Simulation summary

Ti2AgCuAl2 (Amm2), neutral Ag_Ti defect (next to 3 Ag, 5 Al, 4 Cu and 4 Ti), simulation box of 36 atoms by HISS -> density of states within about 0.4 eV of the Fermi energy 0.310 states/eV per atom, near-E_F spin polarization 3.29 %, total magnetization of the cell 17.11 μ_B, maximum spin magnetic moment on a single atom 1.462 μ_B
Sn7GeSi6 (R3m) by AM05 -> density of states within about 0.4 eV of the Fermi energy 0.163 states/eV per atom
Nb5Mo7Pt2Al2 (Pm), neutral Al vacancy (next to 7 Mo and 5 Nb), 32-atom cell by DFT-HSE06 -> density of states within about 0.4 eV of the Fermi energy 0.760 states/eV per atom
SrNiS3 (P63/mmc) by DFT-r2SCAN -> density of states within about 0.4 eV of the Fermi energy 0.392 states/eV per atom